Calculated properties

BaF6Mo, (11-20) surface slab, about 11 Å thick (on the ordered crystal's own axes), with H for the outermost F / PBEsol / magnetic moment per atom 0.25 Bohr magnetons per atom